Calculated properties

1. HfZr₂Se₆ (P3̄m1): r2SCAN+rVV10 highest phonon frequency 267 cm-1, mean phonon frequency 146 cm-1, Debye temperature of the mean phonon frequency 279 K, widest phonon gap 0 cm-1, zero point energy 27.1 meV/atom, isochoric specific heat at 298 K 0.257 J/(g K)
2. K₂LiBO₃ (C2), conduction-band electrons: HSE06+SOC Seebeck coefficient at 900 K (doping 1e+18 per cm³) -556 μV/K, Seebeck coefficient at 900 K (doping 1e+19 per cm³) -359 μV/K, Seebeck coefficient at 900 K (doping 1e+20 per cm³) -174 μV/K